formula & case & method & remark & result \\
\hline
dissociation of SiH3F into SiH3 and F in the gas phase & - & ωB97M-V//ωB97X-D3(BJ) & not checked against measurements & energy required to break the bond at T = 0 K 6.45 eV \\
near-interfacial V_O in an amorphous HfO2/In2O3 bilayer, both layers amorphous & interface 2, depth 0.3 Å into a-In2O3, CN(Hf) = 2, CN(In) = 2 & hybrid DFT (HSE06) & one site in one model; shallow levels aren't counted; the defect moves or rebonds away from this site; a lower structure may be missing & lowest-formation-energy charge state across the whole amorphous In2O3 band gap 2 e \\
a-HfO2 with a surface OH coverage of 6.7 per nm² & reaction PhCOOH → C7H5O2* + H* (by O-H scission; PhCOOH = benzoic acid), 1.19 nm² slab cell, gas phase at 10 Pa & transition-state theory on ωB97M-V//r2SCAN+rVV10 & r2SCAN+rVV10 missed its lab check on sticking probabilities; no saddle was found; one patch of a glass that a learned potential made; other bonds change too; the product can fall back, so it assumes a further step that takes 1 s & log10 of the net rate per site in s⁻¹ at 150 °C, for this reaction in the absence of competing ones -2.0; log10 of the net rate per site in s⁻¹ at 250 °C, for this reaction in the absence of competing ones -1.6; log10 of the net rate per site in s⁻¹ at 350 °C, for this reaction in the absence of competing ones -1.9; log10 of the net rate per site in s⁻¹ at 450 °C, for this reaction in the absence of competing ones -3.4 \\
non-crystalline In–Ga–Zn oxide with [In]:[Ga]:[Zn] = 3:1:2 & O atom (bonded to 2 In and 1 Ga at 1.85 to 2.08 Å), defect-free, melt-quenched sample 5 & HSE06 on r2SCAN geometries & such values missed their lab check; a learned potential made the glass & ¹⁷O quadrupole coupling constant (C_Q) 5.07 MHz \\
cubic AlP & - & HSE06 (partly with r2SCAN force constants) & - & maximum phonon frequency 15.1 THz; directionally averaged slow transverse sound velocity 4.43 km s⁻¹; orientation-averaged fast shear wave velocity 5.14 km s⁻¹; orientation-averaged P-wave velocity VP 8.32 km s⁻¹ \\
oxygen-vacancy–fluorine complex near the interface of an amorphous SiO2 film on amorphous InGaZnO4 & in the amorphous SiO2, 0.3 Å away from interface 1 & hybrid DFT (HSE06) & one site in one model; a nearby site is lower; a lower state of another sort isn't counted; not checked against measurements & binding energy (positive if bound) relative to interstitial F 3.8 Å into the amorphous SiO2, Fermi level at mid-gap of amorphous InGaZnO4 3.34 eV; Eb (positive if bound) vs. interstitial F 3.8 Å into amorphous SiO2, EF at the conduction band minimum of amorphous InGaZnO4 3.34 eV \\
the gas-phase dissociation CF2ClI → CF2Cl + I & - & ωB97M-V//ωB97X-D3(BJ) & not checked against measurements & energy required to break the bond at T = 0 K 2.04 eV \\
InGaZnO4 (amorphous, low density, 5.24 g/cm³) & O atom (bonded to 1 Ga and 2 Zn; 2.76 Å from the defect) at an O vacancy (charge +2; the missing O was bonded to 1 In and 3 Zn; nearest metals In at 2.2 Å, Zn at 2.3 Å, Zn at 2.4 Å, Zn at 2.5 Å and Ga at 3.6 Å) & LAK on r2SCAN geometries & such values missed their lab check; a learned potential made the glass; includes a lasting rearrangement of the glass & ¹⁷O quadrupole coupling constant (C_Q) 5.70 MHz \\
α-cristobalite SiO2(101) with 4.9 single silanols per nm² & B atom (bonded to 3 Br, and to O of the surface) of intact adsorbed BBr3, coverage 0.61 per nm² & PBEsol ΔSCF on r2SCAN+rVV10 geometries & not checked against measurements & ΔEB(B 1s) relative to B bound to 3 Br in BBr3(g) -0.83 eV \\
(0001) face of bare ruthenium & ordered monolayer of the amine C12H27N (R-NH2 → RNH2*, R = dodecyl) & BEEF-vdW on rev-vdW-DF2 geometries & this kind of calculation missed its lab check & surface coverage that minimizes the energy per molecule (out of 3.97, 4.54 and 5.29) 5.29 molecules/nm² \\
non-crystalline In–Ga–Zn oxide with [In]:[Ga]:[Zn] = 5:1:6 & O atom (bonded to 2 In and 1 Zn; 3.10 Å from the defect) at an O vacancy holding one H (charge -1; as H on metal; the missing O was bonded to 3 In; nearest metals In at 1.9 Å, In at 2.2 Å, In at 2.4 Å, In at 2.5 Å and Ga at 3.6 Å) & DFT (r2SCAN) & such values missed their lab check; a learned potential made the glass; it may ionize in a larger cell; metals trap two of the electrons, and in HSE06 such forms are almost never as stable as charge +1; includes a lasting rearrangement of the glass & ¹⁷O quadrupole coupling constant (C_Q) 4.93 MHz; electric field gradient asymmetry parameter 0.71 \\
the gas-phase dissociation SiEtCl⁺ → SiCl⁺ + C2H5 & - & ωB97M-V//ωB97X-D3(BJ) & not checked against measurements & 0 K dissociation energy 1.76 eV \\